First-principles data

(101) surface of α-cristobalite SiO₂ with a single-silanol density of 4.9 nm⁻², surface O atom (bonded to Si, and to Hf of the adsorbate; 0.3 Å below the adsorbate-free surface's top heavy atom) beside the adsorbed product of the step O-Hf(NEtMe)3* + H → O-Hf(NEtMe)2* + HNEtMe (earlier: Hf(NEtMe)4 binds at O-H and loses NEtMe as HNEtMe), coverage 0.61 per nm²; r2SCAN on r2SCAN+rVV10 geometries (remark: the product may have lower forms); Bader charge of O (ground state): -1.50 e; Bader charge of O (with the core hole, counting its charge): -0.86 e